Computed values

Task: estimate the ωB97X-D3(BJ) result for the gas-phase reaction MoOCl4 + Si(NH2)(OSiH3)3 → MoO(NH2)Cl3 + SiCl(OSiH3)3 (second reactant: a molecular model of an amino group on oxide; surface modeled: silicon oxynitride).
Answer: activation entropy at 298 K and 1 bar relative to the separated reactants on the singlet surface -243.8 J/(mol K) and zero-point energy correction to the activation enthalpy from separated reactants (singlet pathway) 12.4 kJ mol⁻¹

Task: estimate the ωB97M-V/SMD//B3LYP-D4 with 12 explicit outer waters result for the reaction [Y(H2O)8]³⁺ + C6H4O2²⁻ ⇌ [Y(C6H4O2)(H2O)6]⁺ + 2 H2O in aqueous solution (ligand, in any protonation state: catecholate) (remark: this method missed its lab check; the method's mean absolute error on like measurements is 1.8 log units).
Answer: binding constant expressed as log10 K at 25 °C 17.3 and standard Gibbs energy of reaction (ΔrG°) at 25 °C -98.6 kJ mol⁻¹

Task: estimate the r2SCAN ΔSCF on r2SCAN+rVV10 geometries result for an F atom (bonded to 2 Al of the surface) of reacted XeF2 (split into Xe (with no bond to the surface) and 2 × F (on Al)) on amorphous Al2O3 with 7.2 F atoms/nm² (surface coverage 0.90 nm⁻²) (remark: not checked against measurements; one small patch, and a learned potential made the glass; the surface is metastable, as it has a lower form; other products may be lower).
Answer: F 1s XPS chemical shift referenced to the F atom bonded to Xe in the free XeF2 molecule 3.58 eV, initial-state component of the F 1s binding energy shift with respect to F bound to Xe in gaseous XeF2 3.44 eV and final-state contribution to the F 1s core-level shift relative to F bonded to Xe in gas-phase XeF2 0.14 eV

Task: estimate the HSE06 on r2SCAN geometries result for an O atom (bonded to 1 In, 1 Ga and 2 Zn; to 1 Ga and 2 Zn without the defect; 3.70 Å from the defect) at an O vacancy (charge +2; the missing O was bonded to 2 In and 2 Zn; nearest metals In at 2.0 Å, Zn at 2.5 Å, In at 2.6 Å, Zn at 3.1 Å and Zn at 3.3 Å) in amorphous InGaZnO4 of low density (5.53 g/cm³) (remark: such values missed their lab check; a learned potential made the glass; includes a lasting rearrangement of the glass; the sign means little, as η is near 1).
Answer: ¹⁷O C_Q 3.23 MHz

Q: What does PBEsol on r2SCAN geometries give for W substituting for Rh at the (110) antiphase boundary in RhAl (#221) (1/2[1-11] translation, with the structure then moved off ideal parallel to the fault plane) (remark: not checked against measurements; the reference site may not be converged; the guest's magnetic state differs between sites; this method finds another magnetic state)?
A: The E_seg at the site nearest the fault plane, negative for binding is -0.015 eV.

Task: estimate the TASK result for hexagonal close-packed Zn (remark: not checked against measurements).
Answer: Fermi surface area (both spin channels included) 31.7 Å⁻², ⟨vF⟩ 17.2 ×10⁵ m/s and Fermi-level DOS per atom 0.174 states/(eV atom)

Q: What does LAK on r2SCAN+rVV10 geometries give for 2H-MoSe2 (P63/mmc) with Ta on 2% of the Mo sites (3.2×10²⁰ cm⁻³) (bulk layered crystal, periodic array of neutral dopants, at the undoped r2SCAN+rVV10 lattice, no spin-orbit coupling) (remark: not checked against measurements)?
A: The energy difference between the valence band edge and the Fermi level (Ev − EF) is 0.161 eV and the EC − EF is 1.200 eV.

Task: estimate the B2GP-PLYP-D3(BJ)//ωB97X-D3(BJ) result for the gas-phase dissociation GaH(OEt) → Ga(OEt) + H (remark: not checked against measurements).
Answer: energy required to break the bond at T = 0 K 0.99 eV

Task: estimate the HSE06 hybrid DFT result for diffusion of interstitial iron in polar orthorhombic HfO2 (#29) (path: the lowest for long-range travel along one line, charge +3) (remark: a change of spin could lower the barrier; not checked against measurements).
Answer: diffusion barrier 3.38 eV

Q: What does optB88-vdW//rev-vdW-DF2 give for Al/Sc-terminated Al3Sc(111) with adsorbed Al(CH3)ClI (remark: the same calculation in rev-vdW-DF2 missed its lab check on binding energies; some starts fell apart, so it may be short-lived)?
A: The Gibbs free energy change on adsorption (harmonic) at 200 °C and 10 Pa is -0.75 eV, the Gibbs free energy change on adsorption (harmonic) at 300 °C and 10 Pa is -0.48 eV and the Gibbs free energy change on adsorption (harmonic) at 400 °C and 10 Pa is -0.22 eV.

Q: What does r2SCAN+rVV10 give for hydroxylated wurtzite ZnO(0001), with 5.6 bridging OH per nm², after replacing 0.9 OH per nm² by F (1.08 nm² cell) (remark: from a provisional projection; the polar slab has an unscreened field)?
A: The mean ICOHP of the intact Zn–O back bonds before modification, for surface Zn bonded to 1 F of the added atoms is -1.87 eV and the mean ICOHP of the intact Zn–O back bonds after modification, for surface Zn bonded to 1 added F is -1.72 eV.

Task: estimate the ωB97M-V/SMD//B3LYP-D4 result for the reaction of Si(NHSiH3)2F-NHSiH3 (Si3N4 cluster model) with two HF in water to break the Si–N bond (associative mechanism, 3 additional explicit waters, preformed etchant complex at 1 mol/L) (remark: this method missed its lab check).
Answer: ΔG of the reactant complex vs. separated reactants (25 °C) 39.3 kJ mol⁻¹, Gibbs free energy of the first transition state (Si-F bond formation) relative to the separated reactants at 25 °C 44.9 kJ mol⁻¹, ΔG(INT1, adduct) at 25 °C relative to separated reactants -11.1 kJ mol⁻¹, Gibbs free energy of the second intermediate (adduct) relative to the separated reactants at 25 °C -2.5 kJ mol⁻¹, ΔG‡(TS2) with respect to the separated reactants for Si–N bond scission at 25 °C 10.7 kJ mol⁻¹ and ΔG of the product complex vs. separated reactants (25 °C) -63.1 kJ mol⁻¹

Q: What does PBEsol + defect scattering theory give for nitrogen displaced off-center from the silicon lattice site in VSi2 (#180) (remark: not checked against measurements; only the initial slope, as a whole at.% may add far less)?
A: The orientationally averaged specific residual resistivity (dilute limit) is 60.7 μΩ cm per at.%.

Task: estimate the r2SCAN+rVV10 result for benzene adsorbed on diamond(100)-(2×1), with one H on each dimer atom (undissociated, 0.99 molecules/nm²).
Answer: E_def(surface) 0.00 eV, adsorbate deformation energy 0.00 eV, ΔE_int of the deformed adsorbate and slab -0.40 eV and dispersion component of the adsorption energy from the nonlocal correlation functional -0.31 eV

Q: What does r2SCAN meta-GGA give for an O atom (bonded to 3 In and 1 Zn; 2.90 Å from the defect) at interstitial H (charge -1; as a hydroxyl; nearest metals Zn at 2.5 Å, In at 2.7 Å, Zn at 2.7 Å, In at 3.0 Å and Ga at 3.1 Å) in amorphous In-Ga-Zn oxide (In:Ga:Zn = 2:2:1) (remark: not checked against measurements; a learned potential made the glass; metals trap two of the electrons, and in HSE06 such forms are almost never as stable as charge +1; without the cell's charged background, about 0.2 eV higher per unit of positive charge; with the core hole its sign may differ)?
A: The O 1s XPS binding energy shift (initial-state approximation) referenced to the mean of all O sites in the defect-free film is 0.28 eV and the initial-state contribution to the O 1s binding energy shift, referenced to the same atom with no defect present is -0.05 eV.

Q: What does rev-vdW-DF2 give for Cu(iPr-amd) adsorbed on Al-terminated θ-CuAl2(001) precovered with 3.8 CH3 per nm² (1.83 nm² cell, iPr-amd: N,N'-diisopropylacetamidinate) (remark: this method missed its lab check on clean surfaces; the surface itself rearranges; the layer rearranges into a lower form than its reference; the search may have missed a lower arrangement of the layer)?
A: The adsorbate binding energy (negative = attractive) is -4.52 eV and the weakening of adsorption relative to the clean surface (positive if weaker) is -0.20 eV.

Task: estimate the DFT-LDA result for wurtzite Al0.67Sc0.33N doped with 8.33% Y on the cation sites ((0001) film with εxx = εyy = -3% in the film plane, one Al28Sc16Y4N48 SQS supercell, all dipoles reversed together via the layered hexagonal structure).
Answer: half the switched polarization along c 120.5 μC cm⁻²

Task: estimate the DFT-LDA result for La,Gd-codoped polar orthorhombic (Pca2_1) ZrO2 with La on 3.12% and Gd on 3.12% of the cation sites and compensating vacancies on 1.56% of the O sites (cell and ions relaxed to zero stress, single Zr30LaGdO63 SQS cell, single-domain state, 1 along the long axis, 3 along P measured from the fluorite phase) (remark: not checked against measurements).
Answer: piezoelectric tensor component d33 -4.2 pm/V, piezoelectric tensor component d31 0.2 pm/V, piezoelectric tensor component d32 -3.8 pm/V, piezoelectric tensor component d15 -1.6 pm/V, piezoelectric tensor component d24 9.1 pm/V and effective d33,f of a film clamped by its substrate, along c -5.42 pm/V

Q: What does transition-state theory on r2SCAN+rVV10 give for Mo(CO)6 adsorbed on a full inhibitor layer of 1,2,4-triazole (bound by triazole + NH2* → C2H2N3* + NH3; 3.4 per nm²), less one molecule per cell, on amorphous Si3N4 with 4.3 NH2 and 4.3 NH per 100 Å² of surface (lateral cell area 1.16 nm², under 10 Pa of gas) (remark: not checked against measurements; one patch of a glass that a learned potential made; the slab has a lower form; with estimated vibrations)?
A: The log10(equilibrium coverage) of the molecularly adsorbed species at 250 °C, as a fraction of sites and with reactions neglected is -6.4.

Task: estimate the r2SCAN+rVV10 result for the reaction HBr(g) → HBr(surface, split or whole) on rearranged form of bare β-Ga2O3(010), after adsorbing 5.1 HBr per nm² (1.37 nm² cell) (remark: not checked against measurements; a rebuilt layer, which a real surface needn't reach).
Answer: mean energy change of the reaction on going from zero to this coverage -2.37 eV and mean ΔE_rxn from 2.9 nm⁻² up to this coverage -2.09 eV

Q: What does rev-vdW-DF2 give for Ti(C2H5)Br3* -> Ti(C2H4)Br3* + H* on γ-TiAl(110) with Al termination (remark: further bonds break past the saddle)?
A: The C-H bond length in the transition state (breaking bond) is 1.55 Å, the TS imaginary mode frequency with a frozen slab (absolute value) is 534 cm-1, the q_ads(TS), net Bader charge is -1.42 e and the zero-point energy correction to the forward activation energy is -0.12 eV.

Q: What does DFT-LDA give for the 4-formula-unit SrTiO3 perovskite supercell with 1 Hf substituted for Ti (coherent (111) film in the P1 phase at +2% in-plane strain, pseudocubic frame with a ≤ b ≤ c) (remark: not checked against measurements; for one orientation of the dopants; the cell is polar, so this may be a frozen ferroelectric's response; omits the quantum motion that keeps real SrTiO3 non-polar; includes local shifts around the defects)?
A: The P_ionic from formal oxidation states is 13.3 μC cm⁻².

Task: estimate the PBE0-D3(BJ)//ωB97X-D3(BJ) result for gaseous HfCl3(NEt2) (name: trichloro(diethylamido)hafnium) (remark: not checked against measurements).
Answer: vertical ionization potential 8.77 eV, adiabatic ionization energy (AIE) 8.19 eV, adiabatic electron affinity 0.62 eV and anion vertical detachment energy 1.58 eV

Q: What does PBE0-D3(BJ)//ωB97X-D3(BJ) give for the gas-phase dissociative electron attachment e⁻ + Ta(NtBu)H3 → Ta(NtBu)H2⁻ + H (remark: not checked against measurements; a ground state's spin is unsure)?
A: The Eth (thermochemical, 0 K) is 2.45 eV.

Q: What does r2SCAN+rVV10 give for a shorted capacitor of polar (Pca21) Hf0.5Zr0.5O2 (001) between Ti-ended TiN(111) electrodes (8 cation planes thick, ordered alloy, rock-salt TiN strained to fit the film, abrupt single-domain model, polarization counted from cubic fluorite, with Ti in place of all the outermost cations at its top interface, polarized toward the top interface) (remark: not checked against measurements; sensitive to spin; the film became distorted at an interface; the reference film became distorted at an interface)?
A: The change in the top electron barrier on going from the stoichiometric to the off-stoichiometric interface is 0.11 eV.

Task: estimate the a collision-limit estimate on PBE0-D3(BJ) result for the gas-phase reaction CH4 → CH3 + H (remark: not checked against measurements).
Answer: log10 of an upper bound on the high-pressure rate constant in s⁻¹ at 200 °C -29.9, log10 of an upper bound on the high-pressure rate constant in s⁻¹ at 300 °C -21.6 and log10 of an upper bound on the high-pressure rate constant in s⁻¹ at 400 °C -15.8

Q: What does RPBE give for Ni diffusion along the Σ5 (001) twist grain boundary in fcc Cu (remark: the same calculation in r2SCAN missed its lab check; may depend on the cell's width)?
A: The diffusion activation energy along [310], including any defect formation is 0.86 eV, the diffusion activation energy along [-130], including any defect formation is 0.86 eV, the activation energy difference relative to bulk diffusion, along the easiest direction is -1.12 eV and the Qgb,min − Q_bulk + E_seg is -1.11 eV.

Q: What does RPBE ΔSCF on r2SCAN+rVV10 geometries give for a C atom (bonded to 3 H and C; 3.4 Å above the adsorbate-free surface's top heavy atom; one of 3 alike) of intact adsorbed Si(OEt)4 on uncovered (111) face of rhodium (surface coverage 1.01 nm⁻²) (remark: not checked against measurements; the hole is probably overscreened in this small cell)?
A: The core-level C 1s binding-energy shift (relative to C bonded to 3 H and C in gaseous Si(OEt)4, after adding the adsorbate-free surface's work function) is -0.28 eV.

Q: What does r2SCAN+rVV10 give for the reaction SiHCl(g) → SiHCl* (addition to dangling bonds; the Si atom bridges the two sites) at the two atoms of one dimer (bare Si and bare Si) on otherwise hydrogen-terminated Si(001) 2x1 surface (lateral cell area of 2.36 nm²)?
A: The bond length r(Si–Si) in the reaction product (shorter of two bonds created) is 2.31 Å and the product Si-Si bond distance (longer of the two bonds formed) is 2.31 Å.

Task: estimate the r2SCAN+rVV10 result for a Sn atom (in C4H12N2Sn, which has no bond to the surface; bonded to 2 N) of reacted Sn(NMe2)4 (split into C4H12N2Sn (with no bond to the surface), C2H6N (on Si) and C3H9N (with CH3 from the slab, with no bond to the surface)) on α-cristobalite SiO2(101) with 2.4 OSiMe3 and 2.4 OH per nm² (coverage 0.61 per nm²) (remark: one of several forms of this termination; other products may be lower).
Answer: shortest Sn-N bond distance 2.08 Å, Sn-N bond length (max) 2.09 Å and Δz above the uppermost heavy atom of the adsorbate-free surface 2.3 Å

Q: What does ωB97X-D3(BJ) give for gaseous ReO2F3⁺ (doublet, cation of: trifluorodioxorhenium)?
A: The minimum Re–O distance between central atom and ligand is 1.636 Å, the longest Re–O distance from the central atom to a ligand is 1.850 Å, the minimum Re–F distance between central atom and ligand is 1.793 Å, the longest Re–F distance from the central atom to a ligand is 1.800 Å, the θ_min(F–Re–F) is 92 degrees and the largest fluorine–rhenium–fluorine bond angle is 155 degrees.

Q: What does RPBE//rev-vdW-DF2 give for the reaction cyclo[CH2CH2CH2CH2CH2CH2CHCH]* → cyclo[CH2CH2CH2CHCH2CH2CHCH]* + H* on Si-terminated PtSi(011) (axes b < a < c) (remark: not checked against measurements)?
A: The energy change of the surface reaction, each species adsorbed on its own is 0.37 eV.